We ran GGA-PBE on CoIrAl2 (Fm-3m) and found that its density of states within about 0.2 eV of the Fermi level is 0.416 states/eV per atom, its mean Fermi velocity is 3.381 10⁵ m/s, its Drude plasma energy (mean over directions) is 4.250 eV and its resistivity times mean free path, ρλ (mean over directions) is 16.15 10⁻¹⁶ Ω m². When orthorhombic ZrHf₃N₄ (Cmmm, No. 65) (under 1.5 GPa pressure) is calculated with PW91, the density of states within about 0.2 eV of the Fermi level is 0.326 states/eV per atom. When Sn3As5 (R3m) (at 1 GPa) is calculated with rev-vdW-DF2 (remark: doubtful), the density of states within about 0.2 eV of the Fermi level is 0.297 states/eV per atom. We ran GGA-PBE on monoclinic SnIn₂Au₃ (C2/m, No. 12) and found that its density of states within about 0.2 eV of the Fermi level is 0.409 states/eV per atom. When rhombohedral Co₃Fe₃Si₂ (R3m, No. 160) (under biaxial strain of +0.5% in the (0001) plane) is calculated with DFT-LDA, the density of states within about 0.2 eV of the Fermi level is 0.794 states/eV per atom, the spin polarisation near the Fermi level is -35.27 %, the largest spin moment on one atom is 2.496 μB, the energy relative to the unstrained cell is 0.759 meV/atom and the mean in-plane stress, positive in tension is 2.525 GPa. We ran GGA-PBEsol on orthorhombic Ga₂Pt₂HfSr (Imm2, No. 44) (under 0.5 GPa pressure) and found that its density of states within about 0.2 eV of the Fermi level is 0.587 states/eV per atom. We ran r²SCAN on orthorhombic Nb₄TaCN₄ (Amm2, No. 38) (sheared by +0.75% between the [010] and [100] axes) and found that its density of states within about 0.2 eV of the Fermi level is 0.311 states/eV per atom, its energy relative to the unstrained cell is 0.376 meV/atom and its shear stress is 1.462 GPa. When Hf5CN4 (C2/m) is calculated with GGA-PBEsol, the density of states within about 0.2 eV of the Fermi level is 0.280 states/eV per atom. When monoclinic PtHfSe₂Te₂ (P2/m, No. 10) (under 6 GPa pressure) is calculated with TPSS, the density of states within about 0.2 eV of the Fermi level is 0.279 states/eV per atom. When hexagonal NbTa₂N₃ (P-6m2, No. 187) (+1.6% axial strain in the [1-100] direction) is calculated with LAK, the density of states within about 0.2 eV of the Fermi level is 0.027 states/eV per atom. When a nanosheet of ZrVSe₄ (+2.4% equibiaxial in-plane strain) is calculated with revPBE, the density of states within about 0.2 eV of the Fermi level is 0.639 states/eV per atom, the spin polarisation near the Fermi level is 85.85 %, the largest spin moment on one atom is 1.533 μB, the energy relative to the unstrained cell is 10.23 meV/atom and the mean in-plane stress, positive in tension is 1.566 N/m. When PdNi3Si2 (P-3m1) is calculated with WC, the density of states within about 0.2 eV of the Fermi level is 0.554 states/eV per atom. When monoclinic Ru₄HfCaGe₄ (C2/m, No. 12) is calculated with MS2, the density of states within about 0.2 eV of the Fermi level is 0.489 states/eV per atom. We ran TPSS on δ-tungsten mononitride and found that its density of states within about 0.2 eV of the Fermi level is 0.521 states/eV per atom and its mean Fermi velocity is 7.032 10⁵ m/s. We ran GGA-PBE on ReWSe4 (P-6m2) and found that its density of states within about 0.2 eV of the Fermi level is 0.560 states/eV per atom, its spin polarisation near the Fermi level is 10.77 % and its largest spin moment on one atom is 0.277 μB. When rock-salt titanium monocarbide (Fm-3m, No. 225) is calculated with DFT-LDA, the density of states within about 0.2 eV of the Fermi level is 0.154 states/eV per atom, the mean Fermi velocity is 5.521 10⁵ m/s, the shear modulus (Hill average) is 201.9 GPa, the Young's modulus (Hill average) is 492.1 GPa, the elastic constant C11 is 601.2 GPa and the elastic constant C12 is 136.0 GPa. When TiC (Fm-3m) is measured, the shear modulus is 186 GPa (single crystal, 298 K), the Young's modulus is 448 GPa (bulk value), the C11 is 500 GPa (cubic, single crystal, 298 K) and the C12 is 113 GPa (NaCl structure). When orthorhombic Tl₂Zr₃Mg₃ (Amm2, No. 38) is calculated with LAK, the density of states within about 0.2 eV of the Fermi level is 0.671 states/eV per atom. When a nanosheet of hafnium ditelluride (+2% equibiaxial in-plane strain) is calculated with GGA-PBEsol (remark: doubtful), the density of states within about 0.2 eV of the Fermi level is 0.175 states/eV per atom. We ran GGA-PBEsol on tetragonal Co₃Fe (P4/mmm, No. 123) (under biaxial strain of +1% in the (001) plane) and found that its density of states within about 0.2 eV of the Fermi level is 1.075 states/eV per atom, its mean Fermi velocity is 3.255 10⁵ m/s, its spin polarisation near the Fermi level is -59.19 %, its largest spin moment on one atom is 2.452 μB, its energy relative to the unstrained cell is 1.661 meV/atom and its mean in-plane stress, positive in tension is 2.376 GPa. We ran r²SCAN on monoclinic CoPt₂TiSi₄ (Pm, No. 6) (+1.5% axial strain in the [010] direction) and found that its density of states within about 0.2 eV of the Fermi level is 0.279 states/eV per atom. We ran revTPSS on trigonal PdFe₅ (P-3m1, No. 164) and found that its density of states within about 0.2 eV of the Fermi level is 0.872 states/eV per atom, its spin polarisation near the Fermi level is -62.53 % and its largest spin moment on one atom is 2.841 μB. When orthorhombic Ti₂NbVSi₄ (Pmmm, No. 47) (under 2.5 GPa pressure) is calculated with GGA-PBEsol, the density of states within about 0.2 eV of the Fermi level is 0.607 states/eV per atom. We ran GGA-PBE on W3Ge2Si4 (Fmm2) (+0.8% biaxial strain in the (010) plane) (remark: doubtful) and found that its density of states within about 0.2 eV of the Fermi level is 0.136 states/eV per atom. When La2ScHf (Pmm2) is calculated with GGA-PBEsol, the density of states within about 0.2 eV of the Fermi level is 1.791 states/eV per atom and the mean Fermi velocity is 2.055 10⁵ m/s. We ran GGA-PBE on rhombohedral AlAg (R-3m, No. 166) (under biaxial strain of -1.2% in the (0001) plane) and found that its density of states within about 0.2 eV of the Fermi level is 0.308 states/eV per atom and its mean Fermi velocity is 9.851 10⁵ m/s. When rhombohedral Sn₂GeSi (R3m, No. 160) (uniaxial ε_[0001] = -3%, ε_⊥ = 0) is calculated with GGA-PBEsol, the density of states within about 0.2 eV of the Fermi level is 0.188 states/eV per atom, the energy relative to the unstrained cell is 8.286 meV/atom and the uniaxial stress, positive in tension is -3.100 GPa. We ran r2SCAN+rVV10 on L12 FePt₃ (Pm-3m, No. 221) and found that its density of states within about 0.2 eV of the Fermi level is 0.737 states/eV per atom, its mean Fermi velocity is 4.338 10⁵ m/s, its spin polarisation near the Fermi level is -23.86 % and its largest spin moment on one atom is 3.480 μB. As measured, it has an ordered moment of 3.3 μB (Cu3Au type, for Fe, atomically ordered, neutron diffraction). When D022-Ga₃Ti (+1.6% biaxial strain in (100), no Poisson relaxation) is calculated with GGA-PBEsol, the density of states within about 0.2 eV of the Fermi level is 0.358 states/eV per atom, the mean Fermi velocity is 5.555 10⁵ m/s and the energy relative to the unstrained cell is 4.950 meV/atom. We ran r²SCAN on trigonal VTiZrN₃ (P3m1, No. 156) (under biaxial strain of -3% in the (11-20) plane) and found that its density of states within about 0.2 eV of the Fermi level is 0.491 states/eV per atom. When trigonal AlAuY₂Te₅ (P3m1, No. 156) (under biaxial strain of +2.4% in the (10-10) plane) is calculated with rev-vdW-DF2, the density of states within about 0.2 eV of the Fermi level is 0.238 states/eV per atom, the energy relative to the unstrained cell is 4.847 meV/atom and the mean in-plane stress, positive in tension is 1.076 GPa. We ran GGA-PBE on Zr3Ga2 (P4/mbm) (+1.5% biaxial strain in the (001) plane) and found that its density of states within about 0.2 eV of the Fermi level is 1.010 states/eV per atom. We ran revPBE on cubic iron monosilicide (F-43m, No. 216) and found that its density of states within about 0.2 eV of the Fermi level is 1.518 states/eV per atom, its mean Fermi velocity is 1.988 10⁵ m/s, its spin polarisation near the Fermi level is -69.91 % and its largest spin moment on one atom is 1.073 μB.